| formula | space group | case | method | remark | result |
|---|---|---|---|---|---|
| α-Sn | Fd-3m | Co substituting for Sn, 1 in 32 | r²SCAN+rVV10 | doubtful | near-Fermi-level density of states (DOS, window half-width ≈ 0.4 eV) 0.206 states/eV per atom; spin polarization around the Fermi energy 27.93 %; net magnetic moment of the simulation cell (spin only) 2.089 Bohr magnetons |
| Pb2Sn4S3Se3 | P-3m1 | (10-10) surface, 7.2 Å film | DFT (LDA) | doubtful: it includes the strain energy of another functional's geometry | surface energy 0.55 J m⁻² |
| ordered MoS1.75Te0.25 | No. 8 | neutral sulfur monovacancy (VS) (site 6 of 7), supercell of 24 atoms | HLE16 | - | calculated highest occupied to lowest unoccupied eigenvalue gap 0.034 eV |
| Fe5Co6Si | No. 71 | neutral iron monovacancy (VFe) (site 2 of 3), 24-atom supercell, elemental reference states | PET-OMat-S (machine-learned potential) | - | E_f 1.58 eV |